Computed values

Q: What does DFT (r2SCAN) give for interstitial Mo in cubic Sc2O3 (Ia-3)?
A: The d_min(Mo–O), q = +6 is 1.89 angstrom, the d_min(Mo–O), q = +5 is 1.90 angstrom, the d_min(Mo–O), q = +4 is 1.97 angstrom, the d_min(Mo–O), q = +3 is 2.08 angstrom, the d_min(Mo–O), q = +1 is 2.17 angstrom and the d_min(Mo–O), q = 0 is 2.20 angstrom.

Task: estimate the hybrid DFT (HSE06) result for the Mo_Ba defect in rhombohedral barium titanate (R3m) (remark: this charge state isn't settled).
Answer: d_min(Mo–O), q = +1 1.96 angstrom, displacement of Mo from the lattice site in charge state +1 0.94 angstrom, d_min(Mo–O), q = -2 1.96 angstrom and displacement of Mo from the lattice site in charge state -2 1.17 angstrom